Simulation summary

DFT (r2SCAN) predicts that L12 PaIr3 has a K0 of 275 GPa. r2SCAN+rVV10 predicts that TiNbSe4 in C2/m, no. 12 has a K0 of 41 GPa. DFT (r2SCAN) gives In11S16 in P-4m2, no. 115 a K0 of 53 GPa. DFT (r2SCAN) gives NbMo5 in C2/m, no. 12 a K0 of 256 GPa. DFT (r2SCAN) predicts that BaZr3N4 in P63/mmc has a K0 of 190 GPa. r2SCAN+U gives Mn3Si3O10 in C2/c, no. 15 a K0 of 80 GPa. DFT (r2SCAN) predicts that BaLa2BeO5 in P21/c has a K0 of 121 GPa. r2SCAN+rVV10 predicts that AlSb2Te2BrCl4 in C2/c, no. 15 has a K0 of 23 GPa. DFT (r2SCAN) gives TaW6Mo5 in Immm, no. 71 a K0 of 291 GPa. DFT (r2SCAN) gives La2Ir4CuP3 in P-4m2, no. 115 a K0 of 187 GPa. r2SCAN+rVV10 gives Sn4TeSe3 in Pm a K0 of 39 GPa. DFT (r2SCAN) gives AgCu2TaS4 in I-42m, no. 121 a K0 of 75 GPa.